First-principles data

crystal & system & functional & d(Ge-In) of the new bond, product [angstrom] & d(H-As) of the new bond, product [angstrom] \\
\hline
clean (110)-oriented InAs surface & reaction GeH4(g) → GeH3* + H* (dissociative adsorption; GeH3 goes to the In atom and H to the As atom) at two bonded surface atoms (bare In and bare As), surface cell area 1.57 nm² & r2SCAN+rVV10 & 2.61 & 1.53 \\